Relaxed structures from a DFT study of gaseous ScCp2Br; name: bromobis(cyclopentadienyl)scandium

They can include metastable forms and fragments. An ion may have rearranged or come apart. Learned potentials proposed many of the starting structures.

The cation of ScCp2Br (1 Br, 10 C, 10 H and 1 Sc atoms, charge +1, doublet), relaxed in ωB97X-D3(BJ):
22
pbc="F F F"
Sc 0.641 -0.245 -0.038
C -1.072 0.911 -1.465
C -1.595 -0.424 -1.168
C -0.766 -1.361 -1.776
C 0.247 -0.642 -2.506
C 0.063 0.767 -2.252
H -1.528 1.851 -1.151
H -2.502 -0.633 -0.6
H -0.888 -2.445 -1.766
H 0.954 -1.076 -3.213
H 0.68 1.567 -2.665
C 0.936 -0.677 2.291
C 1.462 0.621 2.029
C 0.388 1.458 1.64
C -0.805 0.685 1.669
C -0.462 -0.637 2.064
H 1.515 -1.547 2.607
H 2.511 0.911 2.11
H 0.46 2.518 1.387
H -1.813 1.055 1.477
H -1.157 -1.469 2.196
Br 2.731 -1.187 -0.868

The anion of ScCp2Br (1 Br, 10 C, 10 H and 1 Sc atoms, charge -1, doublet), relaxed in ωB97X-D3(BJ):
22
pbc="F F F"
Sc 0.561 -0.211 -0.224
C -1.304 1.063 -1.37
C -1.832 -0.201 -1.014
C -1.134 -1.199 -1.745
C -0.179 -0.536 -2.564
C -0.28 0.859 -2.328
H -1.605 2.025 -0.949
H -2.613 -0.382 -0.273
H -1.313 -2.274 -1.702
H 0.55 -1.02 -3.215
H 0.336 1.634 -2.787
C 1.246 -0.86 2.118
C 1.752 0.44 1.895
C 0.653 1.325 1.727
C -0.536 0.556 1.859
C -0.171 -0.797 2.092
H 1.847 -1.765 2.215
H 2.806 0.7 1.792
H 0.712 2.4 1.553
H -1.555 0.939 1.779
H -0.856 -1.635 2.233
Br 2.915 -1.062 -1.091

The neutral form of ScCpBr (1 Br, 5 C, 5 H and 1 Sc atoms, doublet), relaxed in ωB97X-D3(BJ):
12
pbc="F F F"
Sc 1.246 0.376 0.834
C -1.101 0.574 0.427
C -0.808 -0.802 0.643
C -0.01 -1.251 -0.444
C 0.184 -0.16 -1.323
C -0.485 0.963 -0.789
H -1.72 1.2 1.054
H -1.173 -1.411 1.459
H 0.364 -2.255 -0.587
H 0.756 -0.18 -2.241
H -0.524 1.947 -1.235
Br 3.27 0.999 2.203

The cation of ScCpBr (1 Br, 5 C, 5 H and 1 Sc atoms, charge +1, singlet), relaxed in ωB97X-D3(BJ):
12
pbc="F F F"
Sc 1.069 0.774 0.835
C -1.258 0.558 0.328
C -0.756 -0.711 0.716
C 0.204 -1.117 -0.244
C 0.305 -0.093 -1.218
C -0.603 0.94 -0.867
H -2.017 1.128 0.849
H -1.056 -1.276 1.589
H 0.773 -2.036 -0.225
H 0.957 -0.103 -2.082
H -0.772 1.853 -1.423
Br 3.154 0.082 1.742

The anion of ScCpBr (1 Br, 5 C, 5 H and 1 Sc atoms, charge -1, triplet), relaxed in ωB97X-D3(BJ):
12
pbc="F F F"
Sc -1.155 -1.056 -0.596
C 0.016 1.181 -0.842
C 0.989 0.158 -0.772
C 0.902 -0.431 0.516
C -0.124 0.234 1.236
C -0.667 1.228 0.389
H -0.2 1.793 -1.706
H 1.677 -0.123 -1.557
H 1.498 -1.257 0.878
H -0.432 0.022 2.25
H -1.494 1.882 0.626
Br -1.009 -3.632 -0.421
